DFT results

| formula | case | theory | remark | stable charge q for E_V ≤ E_F ≤ E_C of Si [e] |
|---|---|---|---|---|
| N dangling bond (backed by three Si) with S in place of the N near the interface of Si3N4 on Si(111) | d_int = 5.1 Å (in a-Si3N4, from interface #1) | hybrid DFT (HSE06) | one site in one model; shallow levels aren't counted | 0.00 |
| Si dangling bond (backed by two Si and one O) with added H near the interface of Al-doped HfO2/SiO2 on Si(001) | 0.6 Å deep in Si, interface 1, top SiO2/Si(001) interface | hybrid DFT (HSE06) | one site in one model; shallow levels aren't counted; a lower structure may be missing | 0.00 |
| In_Si + H near the HfO2/Si(001) interface | 3.0 Å deep in Si, interface 1, top HfO2/Si(001) interface | HISS | one site in one model; shallow levels aren't counted; its depth differs with its charge | 1 |
| regular Si atom (as a self-trapping site) near the interface of SiO2 on Si(001) | 4-coordinated site (all O) in amorphous SiO2, 2.3 Å away from interface 2 | DFT (r2SCAN) | one site in one model; shallow levels aren't counted | 0.00 |